Computed values

* Sc2Cu2Al (P4/mbm, no. 127): DFT (r2SCAN) calculated band gap 0.00 eV
* InAl6P7 (R3m, no. 160): DFT (r2SCAN) volume 21.2 Å³ per atom
* C10H3Br2Cl2IN2 (P1, no. 1): DFT (LDA) (remark: doubtful) mean electron effective mass 5.35 electron masses
* CTe2 (carbon ditelluride) (P4_2/mnm, no. 136): HSE06+D3(BJ) volume 33.1 Å³ per atom
* SnTeS4 (P1, no. 1): PET-OMat-S+D3(BJ) (machine-learned potential) volume 23.4 Å³ per atom
* Fe2Co2Al (R-3m, no. 166): PBEsol+SOC density of states within about 0.2 eV of the Fermi level 0.558 states/eV per atom, largest spin moment on one atom 2.395 μB, largest orbital moment on one atom, in size 0.052 μB
* Ag3PO4 (P-43n), +2.25% biaxial strain in the (001) plane: hybrid DFT (HSE06) calculated smallest direct gap 1.872 eV, median energy of the optical transitions 10.50 eV, energy relative to the unstrained cell 3.594 meV/atom, mean in-plane stress, positive in tension 1.962 GPa
* Sr3Mg2P4 (C2/m, no. 12): PET-OMat-S (machine-learned potential) formation energy -0.97 eV per atom
* ordered GaTe0.25S0.75 (Pm, no. 6), P1 ordering, 39% unlike pairs: r2SCAN+D3(BJ) calculated band gap 1.35 eV
* Ca2ScTaO6 (P4/mmm, no. 123): HSE03 calculated smallest direct gap 3.128 eV
* SiGe3 (P3m1), -1.5% biaxial strain in the (0001) plane: GFN1-xTB (tight binding) volume 23.2 Å³ per atom
* Ra2Sr2SiGe (P-4m2, no. 115), using the Ba2Sr2SiGe cell parameters: DFT (PBEsol) bulk modulus 27 GPa
* ordered In0.5Ga0.5P (P3m1, no. 156), -3% equibiaxial strain in (0001): hybrid DFT (HSE06) calculated band gap 1.59 eV [observed: unstrained In0.5Ga0.5P (alloy, F-43m): band gap 1.9 eV (298 K, direct, disordered, lattice-matched to GaAs, spectroscopic ellipsometry)]
* Zr7Ni6 (R-3m, no. 166): EAM (force field) volume 16.1 Å³ per atom
* Cu2ZnGeSTe3 (Cm): DFT (r2SCAN) volume 24.8 Å³ per atom
* MgZr4Co5 (P4/mmm, no. 123): SevenNet-0 (machine-learned potential) lowest optical phonon at the zone centre (negative if imaginary) 40.29 cm⁻¹